Within RPBE//rev-vdW-DF2, the reaction IrO(chd)* → IrO* + chd* on Ir(111) (chd: 1,3-cyclohexadiene) is found to have an activation energy from the adsorbed reactant of 1.63 eV. An N atom (bonded to 2 H, and to 2 Mo of the surface) of intact adsorbed NH2 on Mo(110) slab with a p(2×1) array of O adatoms in threefold-coordinated hollows (½ monolayer) (coverage 0.89 per nm²) was studied in r2SCAN ΔSCF on r2SCAN+rVV10 geometries (remark: not checked against measurements), where its XPS chemical shift of N 1s vs. N bonded to 3 H in NH₃(g) (adsorbate-free surface work function added) equals -2.41 eV, its N 1s BE shift due to initial-state effects, relative to N with bonds to 3 H in NH₃ vapor, with the adsorbate-free surface's WF added equals 1.98 eV and its relaxation contribution to the N 1s chemical shift relative to N bonded to 3 H in the free NH₃ molecule, after addition of the adsorbate-free substrate's work function equals -4.39 eV. Within HSE06 on r2SCAN geometries, an O atom (bonded to 3 Ga; to 3 Ga and 1 Zn without the defect; 3.78 Å from the defect) at interstitial H (charge -1; as a hydroxyl; nearest metals Ga at 2.3 Å, Zn at 2.8 Å, Ga at 3.0 Å, Ga at 3.1 Å and Ga at 3.1 Å) in a-GaZnO (Ga:Zn = 5:1) (remark: such values missed their lab check; a learned potential made the glass; metals trap two of the electrons, and in HSE06 such forms are almost never as stable as charge +1) is found to have an oxygen-17 quadrupolar coupling C_Q of 5.12 MHz. Sb on Sn's site in rutile SnO2 (P42/mnm) (charge +1) was studied in r²SCAN (remark: such values missed their lab check), where its oxygen 1s initial-state chemical shift in binding energy, referenced to the perfect lattice and averaged over the 2 atoms in the lower-valued of 2 distinct sets lying 2.0 Å from the centre of the defect equals 0.75 eV, its initial-state O 1s core-level binding energy shift relative to the pristine crystal, averaged over 4 atoms at 2.0 Å from the defect center (higher value of 2 inequivalent site types at that distance) equals 0.82 eV and its mean initial-state O 1s binding energy shift of 4 atoms at 3.6 Å from the defect centre, relative to the pristine crystal equals 0.32 eV. the gas-phase dissociative ionization e⁻ + SnMe3(acac) → SnMe2(acac) + CH3⁺ + 2 e⁻ (acac: acetylacetonato) was studied in B2GP-PLYP-D3(BJ)//ωB97X-D3(BJ) (remark: not checked against measurements), where its thermodynamic energy threshold E_thr at 0 K equals 12.54 eV. a bilayer of α-In2Se3-type Ga2Se3 (fourfold side down) in AbBcA CaAbC stacking (sites lettered from the bottom, anions in capitals) was studied in HSE06 on r2SCAN+rVV10 geometries (remark: not checked against measurements), where its valence band edge position E_V relative to E_vac above the slab (at 0.32 of the path from Γ to M) equals -6.628 eV, its fraction of the VBM probability density in layer 1 from the bottom equals 0.00 %, its fraction of the VBM probability density in layer 2 from the bottom equals 100 %, its E_CBM at Γ w.r.t. the vacuum above the top surface equals -6.038 eV, its layer 1 contribution to the CBM (layers counted from the bottom) equals 96 % and its layer 2 contribution to the CBM (layers counted from the bottom) equals 4 %. Within r2SCAN+rVV10, the reaction Hf(OtBu)4 → Hf(OtBu)3* + OtBu* (Hf(OtBu)4 = tetrakis(tert-butoxo)hafnium) at a full inhibitor layer of acetylacetone (enol) (bound by Hacac → C5H7O2* + ½ H2; 2.5 per nm²), less one molecule per cell, on Ru (0001), bare (1.57 nm² cell) (remark: not checked against measurements; from a constrained structure, not a true saddle) is found to have a transition-state level, with the zero of energy at the separated reactants of -0.08 eV, an activation barrier relative to the adsorbed state of 1.20 eV and a ΔE_TS, inhibited minus uninhibited surface, each at its best site of 2.36 eV. Within r2SCAN+rVV10, pseudomorphic Rh on Pd(111) (2 monolayers) (remark: the program warned about an electronic state; the slab's magnetism may be an artefact) is found to have a WF of 5.02 eV, a shortest bond from the contact layer to a substrate Pd atom of 2.73 Å, a QTAIM (Bader) charge per atom of the first layer of 0.08 e, a magnitude of the Hirshfeld spin moment per top-layer atom of 1.26 μB and a top-layer d-band centroid relative to the Fermi energy of -1.83 eV. Within PBE0-D3(BJ), the gas-phase reaction GaMe2(dmae) → GaMe2 + dmae (dmae: 2-dimethylaminoethoxo) is found to have a d_reactant(Ga-O), leaving ligand of 1.856 Å, a d_reactant(Ga-N), leaving ligand of 2.161 Å, a total Wiberg-Mayer bond order to the leaving ligand of 1.05, a sum of Bader atomic charges over the leaving ligand in the reactant of -0.61 e and a D_e to unrelaxed fragments of 482 kJ mol⁻¹. a Si dangling bond (backed by two O and one Si) with P in place of the Si near the interface of SiO2 on Si(110) (1.4 Å into the amorphous SiO2 from interface 1) was studied in HISS (remark: one site in one model; shallow levels aren't counted), where its q for all E_F within the Si band gap equals 0.00 e. Within r²SCAN, C on Al's site next to interstitial O in α-Al2O3 (R-3c) (charge -1) (remark: such values missed their lab check) is found to have an initial-state chemical shift of the oxygen 1s binding energy for one atom 2.6 Å from the centre of the defect, referenced to the perfect lattice of -1.55 eV, an initial-state chemical shift of the oxygen 1s binding energy for one atom 2.9 Å from the centre of the defect, referenced to the perfect lattice of -0.26 eV, an initial-state chemical shift of the oxygen 1s binding energy for one atom 3.3 Å from the centre of the defect, referenced to the perfect lattice of -0.45 eV, an initial-state chemical shift of the oxygen 1s binding energy for one atom 4.2 Å from the centre of the defect, referenced to the perfect lattice of -0.94 eV and an initial-state chemical shift of the oxygen 1s binding energy for one atom 4.6 Å from the centre of the defect, referenced to the perfect lattice of -1.16 eV. Within rev-vdW-DF2 on r2SCAN+rVV10 geometries, the reaction Si-H + CH3OH → Si-OCH3 + H2 of one molecule with one Si-H bond in Si₃₆N₂₂C₂₈H₅₄ model of a-SiCN:H at 39 at% H (at one 1.49 Å bond picked for a low transition state, with the attacked Si bonded to 1 H, 2 N and 1 C, and the leaving H to 1 Si) (remark: barely checked against measurements; the glass is a bond-switching model; other bonds change too; probably about 0.2 eV too low, to judge by coupled cluster on molecules) is found to have a TS energy (relative to the isolated molecule and bare glass) of 1.03 eV and an activation energy relative to the molecule's lowest-energy state next to the bond of 1.61 eV. Within r2SCAN+rVV10, a free-standing (100) film of 2 cation layers cut from rutile (P42/mnm) GeO2 (bare) (remark: not checked against measurements; the film left that phase as it relaxed, and what it became depends on the search) is found to have an average bond length of 2-fold coordinated surface O of 1.76 Å and an average Bader charge on surface O atoms bonded to 2 cations of -1.23 e. The reaction Y* + 3 F* + 2 C2H6(g) → Y vacancy + YF(C2H5)2(g) + 2 HF(g) at a top Y atom (originally bonded to 8 F) on (010) facet of YF₃ (1.66 nm² cell) was studied in rev-vdW-DF2//r2SCAN+rVV10 (remark: r2SCAN+rVV10 missed its lab check on which materials etch), where its overall reaction energy per atom removed equals 10.93 eV. Within HSE06 ΔSCF on r2SCAN+rVV10 geometries, an O atom (in ClMoO2; bonded to Mo, and to Si of the surface) of the adsorbed product of the step MoO2Cl2 → MoO2Cl* + Cl* on bare Si(100), with buckled dimers (p(2×2)) (coverage 0.85 per nm²) (remark: not checked against measurements; the product may have lower forms; less sure, as electrons probably drifted into a level that the hole pulls down) is found to have an O 1s core-level shift (CLS) from the line of O bound to Mo in gas-phase MoO₂Cl₂ of -2.67 eV. the dissociation of ZrHCl₂⁻ into ZrHCl and Cl⁻ in the gas phase was studied in ωB97M-V//ωB97X-D3(BJ) (remark: not checked against measurements; a ground state's spin is unsure), where its 0 K dissociation energy equals 3.06 eV. Within r²SCAN, a substitutional chlorine impurity (Cl_O) in amorphous In-Ga-Zn-O of composition In:Ga:Zn = 1:2:1 (charge -1, as a chloride ion, with two electrons trapped near it, with Cl bonded to Ga at 2.25 Å, Zn at 2.29 Å) (remark: a learned potential made the glass; in a larger cell the conduction band may take its electrons) is found to have an ω_max of the defect (harmonic, host fixed) of 296 cm^-1 and a net charge on that Cl (Bader partitioning) of -0.64 e. An O atom (bonded to 1 In and 2 Ga; 3.40 Å from the defect) at interstitial H (charge +1; as a hydroxyl; nearest metals In at 2.3 Å, Ga at 2.4 Å, In at 2.5 Å, Ga at 2.6 Å and Ga at 2.9 Å) in amorphous InGaZnO₄ was studied in r²SCAN (remark: such values missed their lab check; a learned potential made the glass), where its oxygen-17 quadrupolar coupling C_Q equals 5.05 MHz and its electric field gradient asymmetry parameter equals 0.17. the formation of TaF₄ and HF from TaF₅ and a free H atom via gas-phase abstraction was studied in PBE0-D3(BJ)//ωB97X-D3(BJ) (remark: the same calculation in ωB97M-V missed its lab check on transition metals' reaction enthalpies; strong spin-orbit coupling is left out), where its enthalpy of reaction at 298 K equals 13.7 kJ mol⁻¹. An O atom (bonded to 2 In and 1 Zn at 1.94 to 2.14 Å) in In-Ga-Zn oxide (amorphous, 2:1:1 metal atomic ratio) (defect-free, quenched sample 4) was studied in r²SCAN (remark: such values missed their lab check; a learned potential made the glass), where its oxygen-17 quadrupolar coupling C_Q equals 5.32 MHz and its electric field gradient asymmetry parameter equals 0.37. Within transition-state theory on r2SCAN+rVV10, the reaction Si-O + HF → Si-F + H-O of one molecule with one Si-O bond in a-SiO₂ (at one 1.63 Å bond picked as typical, with the attacked Si bonded to 4 O, and the leaving O to 2 Si at an angle of 126° to the bond) (remark: not checked against measurements; a learned potential made the glass; the highest of 2 saddles; no tunnelling or back reaction) is found to have a log₁₀(k_0/s⁻¹) at 25 °C, with the zero-point term absorbed into the prefactor k_0 of 12.9, a log₁₀ of the elementary-step rate constant in s⁻¹ once the molecule has reached the bond, at 400 °C of 1.6, a log10 of the reaction rate per bond in s⁻¹ at 400 °C, in equilibrium with the gas at 1 bar of -1.8, a log₁₀(k_0/s⁻¹) at 400 °C, with the zero-point term absorbed into the prefactor k_0 of 12.2, a log₁₀ of the elementary-step rate constant in s⁻¹ once the molecule has reached the bond, at 900 °C of 5.9 and a log10 of the reaction rate per bond in s⁻¹ at 900 °C, in equilibrium with the gas at 1 bar of 1.3. an isolated Co adatom on clean m-HfO₂(-111) (unreacted with the surface) was studied in rev-vdW-DF2 (remark: the same calculation in r2SCAN+rVV10 missed its lab check; rests on an intact structure that is metastable against reacting with the surface), where its binding energy relative to the free atom (positive = bound) equals 1.78 eV. Ti-doped m-ZrO₂ (P21/c), 6.25 cat% Ti (clamped to the polar phase's (001) plane at -1% biaxial strain, in its own lowest orientation, one quasi-random Zr30Ti2O64 cell) was studied in LDA (remark: not checked against measurements), where its mean strain-clamped static permittivity, electronic plus ionic equals 20.1, its ε_⊥ at constant strain (long axis ∥ film normal, twofold axis in the film plane) equals 16.4, its average high-frequency dielectric constant ε_∞ equals 5.46, its smallest principal value of ε_r^S (static) equals 16.1, its intermediate principal static dielectric constant (strain-clamped) equals 21.3 and its highest principal static relative permittivity at constant strain equals 22.7. an In vacancy near the amorphous-Al₂O₃/bixbyite-In₂O₃(001) interface (3.7 Å into the bixbyite In2O3 from interface 1) was studied in HSE06 (remark: one site in one model; this method missed its lab check), where its position of the +1/0 defect level above the bixbyite In₂O₃ valence band maximum equals 0.85 eV, its position of the 0/-2 defect level above the bixbyite In₂O₃ valence band maximum equals 1.86 eV and its position of the 0/-3 defect level above the bixbyite In₂O₃ valence band maximum equals 1.82 eV.